First-principles data

formula & symmetry & method & remark & mixing enthalpy with respect to P4/mmm Al2PAs and P4/mmm Ga2PAs [meV/atom] \\
\hline
GaAlPAs & I-4m2 & LDA & doubtful: the cell and its end members may not have kept one structure & 9.237 \\